- CuIn5 (space group P4/mmm), -3% biaxial strain in the (100) plane: vdW-DF3-opt1 mean atomic volume 22.5 Å3/atom
- orthorhombic PdPtNi4B2 (space group No. 38), ε_biax = +0.8% in the (001) plane: HSE06 (remark: doubtful: it relaxed to a cell whose proportions differ from the given one's by over 8%) mean atomic volume 10.4 Å3/atom